Simulation summary

At the DD-PBE0 on HSE06 geometries level, the (B_Al + Mg_Al) complex in w-AlN (charge +1, spin 1, about Cs symmetry, nucleus: Al with 4 N at 1.86 to 1.90 Å, 1.9 Å from the atom with the most spin, mean of 2 alike) (remark: the isotropic part lacks core polarization) shows an isotropic ²⁷Al HFCC of -13.5 MHz and a ²⁷Al anisotropic hyperfine constant b (A∥ = a + 2b) of 0.69 MHz.
According to r2SCAN on HSE06 geometries, Mo_Al in alpha-Al₂O₃ (charge -1, spin 1, about C3 symmetry, nucleus: Al with 6 O at 1.85 to 2.00 Å, 3.57 Å from the atom with the most spin, mean of 3 alike) (remark: the isotropic part lacks core polarization) has an isotropic ²⁷Al HFCC of 6.78 MHz and a ²⁷Al anisotropic hyperfine constant b (A∥ = a + 2b) of 0.69 MHz.